TlGeAsO₆ (space group P-31c, no. 163), wavelength: 589 by HSE06 with independent particles, at 589 nm → refractive index at 589 nm, if that lies below the direct gap, on HSE06's bands 2.07, birefringence at 589 nm, if that lies below the direct gap, on HSE06's bands 0.020